Calculated properties

An O atom (bonded to 1 In and 2 Ga; 3.66 Å from the defect) at interstitial H (charge +1; as a hydroxyl; nearest metals Zn at 2.3 Å, Ga at 2.6 Å, In at 2.6 Å, In at 2.7 Å and Ga at 2.9 Å) in amorphous In-Ga-Zn oxide (In:Ga:Zn = 2:3:1) was studied in HSE06 on r2SCAN geometries (remark: such values missed their lab check; a learned potential made the glass), where its oxygen-17 quadrupolar coupling C_Q equals 4.96 MHz.

The band of the antisymmetric N-C stretch of CH3 bonded to N (the highest in wavenumber of 3 such; one mode per cell) at the reacting site after the step HfCp(NMe2)3 → Hf(C5H5)(NMe2)2* + NMe2* on bare Si(100), with buckled dimers (p(2×2)) (1.2 nm² cell) was studied in r2SCAN+rVV10 (remark: the product may have lower forms), where its harmonic frequency ω equals 1180 1/cm and its harmonic wavenumber ν̃ of the deuterated analogue (D instead of H) equals 1172 1/cm.

The etch step (*NH)2(*O)Si(OH) + H2O(g) → (*NH)2Si(OH)2 + *OH (H2O breaking the Si-O back bond) on amorphous Si2N2O surface with 1.7 NH2/nm², 3.4 OH/nm² and 3.4 NH/nm² (at the Si that starts bonded to O at 1.62, O at 1.66, N at 1.70 and N at 1.73 Å, whose 1.66 Å bond breaks, 1.18 nm² cell) was studied in transition-state theory on rev-vdW-DF2//r2SCAN+rVV10 (remark: r2SCAN+rVV10 missed its lab check on barriers; a lower path may exist; its edge-sharing tetrahedra may be unusually reactive; one patch of a glass that a learned potential made; one site of one small amorphous model; the surface is metastable, as it has a lower form), where its log10 of the reaction rate per free site in s⁻¹ from the gas phase at 1 Torr and 25 °C equals -21.8, its log10 of the reaction rate per free site in s⁻¹ from the gas phase at 1 Torr and 250 °C equals -11.5, its log10 of the reaction rate per free site in s⁻¹ from the gas phase at 1 Torr and 600 °C equals -5.8, its common logarithm of the rate coefficient in s⁻¹ for crossing the barrier from the adsorbed state at 25 °C equals -21.7, its common logarithm of the rate coefficient in s⁻¹ for crossing the barrier from the adsorbed state at 250 °C equals -6.9 and its common logarithm of the rate coefficient in s⁻¹ for crossing the barrier from the adsorbed state at 600 °C equals 0.9.

Within PBEsol ΔSCF on r2SCAN+rVV10 geometries, a C atom (bonded to 2 H, O and C; one of 3 alike) of intact adsorbed (3-aminopropyl)triethoxysilane on non-crystalline Al2O3 carrying 7.2 OH per nm² of surface (coverage 0.45 per nm²) (remark: not checked against measurements; one small patch, and a learned potential made the glass; the surface is metastable, as it has a lower form) is found to have a core-level C 1s binding-energy shift (relative to C bonded to 2 H, O and C in gaseous APTES) of -0.14 eV.

Within HSE06, Hf0.5Zr0.5O2:Mg,Ta (3.12 and 6.25 cat%, respectively) in the monoclinic P21/c phase (stress-free, one quasi-random Zr15Hf14Ta2MgO64 cell) (remark: not checked against measurements) is found to have a theoretical E_gap (counting any defect levels) of 5.2 eV.

Within RPBE//rev-vdW-DF2, the elementary step Ru(cyclo[C(CHCH3)CHCHCHCHCH])(CHD)* → Ru(CHD)* + cyclo[C(CHCH3)CHCHCHCHCH]* over Ru(0001) (chd: 1,3-cyclohexadiene) (remark: an adsorbate's ring lies on the surface, and has nearly left its metal; the barrier may be too low, as DFT didn't follow the whole path) is found to have an activation barrier relative to the adsorbed reactant of 0.35 eV.

Within r2SCAN, an O atom (bonded to 1 In and 3 Ga; 3.15 Å from the defect) at an O vacancy with one H 3.6 Å away (charge -1; as H on metal; the missing O was bonded to 1 In and 2 Ga; the metals nearest to the vacant site are In at 1.5 Å, Ga at 1.7 Å, In at 2.5 Å, Ga at 3.0 Å and Ga at 3.3 Å) in amorphous In-Ga oxide (In:Ga = 1:2) (remark: such values missed their lab check; a learned potential made the glass; metals trap two of the electrons, and in HSE06 such forms are almost never as stable as charge +1) is found to have an oxygen-17 quadrupolar coupling C_Q of -1.07 MHz and an EFG asymmetry parameter η of 0.54.

Within r2SCAN, an O atom (bonded to 3 Ga; 3.00 Å from the defect) at an O vacancy (charge 0; the missing O was bonded to 3 Ga; nearest metals Ga at 1.4 Å, Ga at 1.7 Å, Ga at 2.3 Å, Ga at 3.3 Å and Ga at 3.4 Å) in glassy Ga2O3 (remark: not checked against measurements; a learned potential made the glass; includes a lasting rearrangement of the glass; with the core hole its sign may differ) is found to have an initial-state O 1s core-level binding energy shift relative to the O average in the defect-free film of -0.33 eV and an initial-state ΔBE(O 1s) vs. the same atom without the defect of -0.70 eV.

Cr at the Ti position (Cr_Ti) in anatase titanium dioxide (net spin 1 μB at charge +3 and 2 μB at charge +2) was studied in HISS (remark: the same atoms are lower as another defect; the spin is unsure; the host itself traps this carrier about as well; this method missed its lab check), where its triple donor level (3+/2+) above Ev equals 0.59 eV and its triple donor level (3+/2+) below Ec equals 3.88 eV.

Within DD-PBE0 on HSE06 geometries, the La–W complex (La_Hf–W_Hf) in monoclinic hafnium oxide [P21/c] (charge 0, spin 1/2, about C1 symmetry, nucleus: Hf with 7 O at 2.04 to 2.22 Å, 3.38 Å from the atom with the most spin) (remark: hardly checked against measurements for such a metal; the isotropic part lacks core polarization) is found to have an isotropic hyperfine coupling constant of ¹⁷⁷Hf of 25.5 MHz and an axial part (A∥ − A_iso)/2 of the ¹⁷⁷Hf hyperfine tensor of 0.84 MHz.

The Al–W complex (Al_Zr–W_Hf) in ordered Hf0.5Zr0.5O2 [Pc] (polar orthorhombic phase, Hf and Zr in alternate (001) planes, charge 0, spin 1/2, about C1 symmetry) was studied in PBEsol on HSE06 geometries, where its total spin population on the Al atoms equals 0.00 electrons, its total spin population on the Hf atoms equals 0.03 electrons, its total spin population on the O atoms equals 0.25 electrons, its total spin population on the W atoms equals 0.67 electrons and its total spin population on the Zr atoms equals 0.05 electrons.

the gas-phase ligand exchange Ru(acac)3 + BH3 → RuH(acac)2 + BH2OC(CH3)(CHC(CH3)(O)) (acac: acetylacetonate) was studied in ωB97X-D3(BJ), where its ΔrS(298 K, 1 bar) equals 41.9 J/(mol K) and its ΣZPE(products) − ΣZPE(reactants) equals 12.0 kJ/mol.

A Si atom (in C3H9Si; bonded to 3 C, and to N of the surface) of reacted SiMe3(OMe) (split into C3H9Si (on N) and CH3O (on Ta)) on clean cubic TaN(100) in a distorted geometry (coverage 0.65 per nm²) was studied in r2SCAN on r2SCAN+rVV10 geometries (remark: the thin slab distorts; the surface is metastable, as it has a lower form; other products may be lower), where its Si Bader charge (ground state) equals 2.84 e, its Q_Bader of Si (final state, incl. core-hole charge) equals 2.11 e and its extra electrons in the adsorbate's Bader volumes with the core hole relative to the ground state (overestimate of charge transfer) equals 0.61.

Within r2SCAN+rVV10, the reaction Si-O + CH3OH → Si-OCH3 + H-O of one molecule with one Si-O bond in porous OSG (SiCOH) with CH3/Si = 2/3 (Si27C18O45H54 cell) (at one 1.62 Å bond picked as typical, with the attacked Si bonded to 3 O and 1 C, and the leaving O to 2 Si at an angle of 150° to the bond) (remark: barely checked against measurements; the glass is a bond-switching model; probably about 0.2 eV too low, to judge by coupled cluster on molecules) is found to have a ΔE‡ (relative to the separated gas molecule and glass) of 1.25 eV and an activation energy relative to the molecule's lowest-energy state next to the bond of 1.64 eV.

Within r2SCAN+rVV10, a bilayer of H-WSTe (S-W-Te from the bottom) on H-WSTe (Te-W-S from the bottom) with its upper layer shifted 5/6 of the cell's long diagonal from AbA AcA stacking (sites lettered from the bottom, anions in capitals, AbA BaB is at 1/3) (remark: not checked against measurements) is found to have a ΔE relative to AbA BaB stacking of 47.15 meV per unit cell and a vertical distance between the nearest atomic planes of adjacent layers of 3.402 angstrom.

Within rev-vdW-DF2, the band of the O-H stretch of OH bonded to Ru (one mode per cell) at the reacting site after the step O-Ru(C5H5)* + H2O → O-Ru(OH)* + CpH (earlier: RuCp2 binds at O-H and loses Cp as CpH) on hydroxylated (101) face of α-cristobalite SiO2 with 4.9 OH nm⁻² present as single silanols (1.6 nm² cell) (remark: such values missed their lab check in r2SCAN+rVV10; the product may have lower forms) is found to have a harmonic frequency ω of 3588 1/cm.

The etch step *Al + *OH + HI(g) → *Al-I + H2O(g) (HI turning OH into H2O) on AlN(10-10) with each topmost Al capped by one OH and each topmost N by one H (0.93 nm² cell) was studied in HSE06-D3(BJ)//r2SCAN+rVV10 (remark: not checked against measurements; a higher saddle may lie on the way; no saddle was found; the surface is metastable, as it has a lower form), where its ΔE‡ relative to the initial state of the path equals 0.71 eV.

a single W adatom on the Cu(111) surface whose outermost layer is one-quarter Si was studied in RPBE (remark: not checked against measurements; functionals disagree on its spin; the added element's arrangement is assumed), where its minimum activation energy for surface diffusion by hopping equals 1.074 eV and its Ea (exchange mechanism, adatom with surface atom) equals 0.487 eV.

A Ga atom (bonded to 4 O; 3.36 Å from the defect) at interstitial H (charge -1; as H on metal; nearest metals Ga at 1.7 Å, Zn at 1.9 Å, Ga at 2.5 Å, Ga at 2.6 Å and Ga at 3.2 Å) in amorphous In-Ga-Zn oxide (In:Ga:Zn = 1:4:1) was studied in r2SCAN (remark: such values missed their lab check; a learned potential made the glass; usually not the lowest form at this charge), where its quadrupole interaction constant C_Q of the ⁷¹Ga nucleus equals -17.7 MHz and its EFG asymmetry parameter η equals 0.45.

Within harmonic transition-state theory on r2SCAN+rVV10//rev-vdW-DF2, the reaction Ni(tmeda)(C2H5)Cl* + H* → Ni(tmeda)Cl* + C2H6* on Ni(111) (tmeda: tetramethylethylenediamine) (remark: the same calculation in rev-vdW-DF2 missed its lab check on barriers; the barrier may be far too high, as the path may not begin at the reactant's lowest pose; only an estimate, as no saddle converged; further bonds break past the saddle) is found to have a log10(kf/s⁻¹) at 200 °C, per site at unit coverages of 7.4, a log10(kf/s⁻¹) at 300 °C, per site at unit coverages of 8.5, a log10(kf/s⁻¹) at 400 °C, per site at unit coverages of 9.2 and a log10 of the reverse rate constant in s⁻¹ at 300 °C, per site at unit coverages of 0.5.

Within dielectric-dependent r2SCAN hybrid on r2SCAN geometries, interstitial oxygen atom at a pure-edge Lomer dislocation in cubic carbon [Fd-3m] (Burgers vector 1/2⟨110⟩, line along ⟨110⟩, glide plane (001), core structure: 5/7 ring, one defect per 10.1 Å of line) (remark: the same calculation in r2SCAN missed its lab check in Si; the crystal between the cell's cores is strongly sheared) is found to have an Eb to the dislocation (q = 0, Eb > 0 attractive) of 7.95 eV.

V_O + H near the interface of a-SiO2 on a-InGaZnO4 (3.1 Å into the amorphous InGaZnO4 from interface 2) was studied in TASK (remark: one site in one model; a metastable level in HSE06; the glass itself may hold the carrier; the passivant doesn't stay bonded at the defect; an unsure charge correction; its depth differs with its charge; the same calculation in HSE06 missed its lab check), where its (+3/+2) charge transition level above the VBM of amorphous InGaZnO4 equals 2.02 eV.

Within ωB97M-V//ωB97X-D3(BJ), gaseous Sc(allyl)3 (name: tris(allyl)scandium) is found to have a C 2p AO contribution to the excess-electron MO (optimized anion) of 39 %, a Sc 3d AO contribution to the excess-electron MO (optimized anion) of 38 %, a Sc 4s AO contribution to the excess-electron MO (optimized anion) of 6 %, a proportion of the added electron's orbital lying outside the occupied shells of the free atoms at the optimized anion geometry of 13 % and a r_rms (added-electron orbital, anion at its optimized geometry) of 2.1 angstrom.

the Ti(C6H6)2/SiH2Cl2 thermal ALD process for TiSi2 on Si-terminated C49 TiSi2(021) (a < c < b setting) (doses: 10 Pa for 2 s then 100 Pa for 10 s, with 5 s purges) was studied in a mean-field microkinetic model on optB88-vdW//rev-vdW-DF2 (worse than guessing on published processes) (remark: this model missed its lab check; growth from the precursor alone may be false; the model has no sink for the precursor's carbon, so any that stays limits growth; some by-products' volatility is assumed; no growth of TiSi2, with solid SiC favoured; that may be false, as this functional puts deposition too far uphill; the lack of growth may be false, as a ligand can't leave in the model), where its net number of Si atoms deposited per unit area per cycle at 100 °C equals 0.00 atoms/nm² and its net number of Ti atoms deposited per unit area per cycle at 100 °C equals 0.00 atoms/nm².